DFT results

| Formula | System | Method | Remark | Result |
|---|---|---|---|---|
| free-standing (112) slab of tetragonal (P42/nmc) HfO₂ with 8 cation layers | indexed on a 3.6 × 3.6 × 5.2 Å cell, at -1.5% biaxial strain, bare | r2SCAN+rVV10 | the same calculation in HSE06 missed its lab check; it may have no barrier to the lower form; only metastable; the k-mesh can miss a band edge | mean bulk-based ionization potential (IP) of the top and bottom surfaces 7.32 eV |
| isolated slab with 6 metal-atom layers built from bulk antipolar Pbca ZrO₂ in the (010) orientation | indexed on a 10.1 × 5.3 × 5.1 Å cell, at +3% biaxial strain, bare | one-shot HSE06 on r2SCAN+rVV10 orbitals and geometries | this method missed its lab check; it may have no barrier to the lower form; only metastable; the k-mesh can miss a band edge | mean bulk-based ionization potential (IP) of the top and bottom surfaces 8.88 eV |
| m-Hf₀.₅Zr₀.₅O₂ (011) slab in vacuum (P21/c, 8 cation layers) | Hf and Zr in alternate planes, at +1.5% biaxial strain, bare | r2SCAN+rVV10 | the same calculation in HSE06 missed its lab check; the k-mesh can miss a band edge | ionisation energy I from bulk Ev at the face with higher E_vac 6.22 eV; depth of the bulk valence band maximum below the lower of the two surface vacuum levels 6.18 eV |